{"compound": "paratellurite (tellurium dioxide)", "experiment": "optical gap 3.75 eV (α)", "method": "DFT-HSE06", "calculated VBM–CBM gap [eV]": 4.12}